First-principles data

rev-vdW-DF2 gives the band of the O-H stretch of OH bonded to Hf (one mode per cell) at the reacting site after the step (O)2Hf(NEtMe)2* + H2O → (O)2Hf(NEtMe)(OH)* + HNEtMe (earlier: Hf(NEtMe)4 binds at O-H and loses NEtMe as HNEtMe, then the grafted group loses NEtMe as HNEtMe to another O-H) on amorphous SiO₂ with 4.1 OH/nm² (A_cell = 1.5 nm²) (remark: one small patch, and a learned potential made the glass; the product may have lower forms) a mean bond distance of the stretching bonds of 0.966 Å.